r²SCAN+rVV10 gives Al₀.₈₃Sc₀.₁₇N, layered hexagonal, buckling suppressed by constraint, Y dopant on 4.17% of cation sites (fully relaxed, single Al₃₈Sc₈Y₂N₄₈ SQS) an effective coordination number of N of 4.5 and a mean bond length of N of 1.991 Å.
rev-vdW-DF2 gives SiH on Ru(101̄5) (periodic surface cell of 1.35 square nanometres) (remark: a forced packing, past saturation) a mean formation energy per adsorbate (17.7 per nm², against SiH4(g) and H2(g)) of -1.00 eV.
ωB97M-V//ωB97X-D3(BJ) predicts that the reaction RhOF⁺(g) → RhF⁺(g) + O(g) (remark: not checked against measurements) has a dissociation energy at 0 K of 2.79 eV.
transition-state theory on r²SCAN+rVV10 predicts that the reaction C6H11O* + H* → C6H12O at a full inhibitor layer of 3-hexyne (bound by hexyne + H* → C6H11*; 2.7 per nm²) on amorphous TiO₂ surface with an OH density of 4.1 nm⁻² (1.46 nm² periodic slab model) (remark: this method missed its lab check on layers' densities and losses; one patch of a glass that a learned potential made) has a Arrhenius activation energy of the forward reaction (250 °C) of 0.70 eV, a log10 of the prefactor of the forward reaction in s⁻¹ (250 °C) of 13.1, a log10 of the rate constant of the forward reaction in s⁻¹ (250 °C) of 6.3, a log10 of the reverse rate constant in s⁻¹ (250 °C) of 13.0, a Arrhenius activation energy of desorption of the gaseous product (250 °C) of 1.27 eV and a log10 of the prefactor of desorption of the gaseous product in s⁻¹ (250 °C) of 18.8.
r²SCAN-D4//ωB97X-D3(BJ) predicts that gaseous SeO3 (name: selenium trioxide) (remark: this method's mean absolute error is over its lab check's limit) has a vertical ionization energy of 12.35 eV and an adiabatic electron affinity of 3.29 eV.
r²SCAN+rVV10 predicts that a C atom (in C9H22N3, which has no bond to the surface; bonded to 3 H and N; one of 2 alike) of reacted N,N'-diisopropyl-N'',N''-dimethylguanidine (turned into C9H22N3 (with H from the slab, with no bond to the surface)) on α-cristobalite SiO2(101) with 4.9 single silanols per nm² (coverage 0.61 per nm²) (remark: other products may be lower) has a shortest bond length C-H of 1.08 Å, a longest bond length C-H of 1.09 Å, a bond length C-N of 1.46 Å and a height above the adsorbate-free surface's top heavy atom of 1.3 Å.
ωB97M-V//PBE0-D3(BJ) gives the gas-phase reaction CoF3 → CoF2 + F (remark: unsure, as CCSD(T) disagrees) a bond dissociation enthalpy at 298 K of 276.2 kJ/mol, a Gibbs energy of reaction at 298 K and 1 bar of 243 kJ/mol, a Gibbs energy of reaction at 500 K and 1 bar of 220 kJ/mol and a Gibbs energy of reaction at 700 K and 1 bar of 196 kJ/mol.
ωB97M-V//ωB97X-D3(BJ) gives the gas-phase dissociation InH2(OiPr)⁻ → InH(OiPr) + H⁻ (remark: not checked against measurements) a dissociation energy at 0 K of 2.92 eV.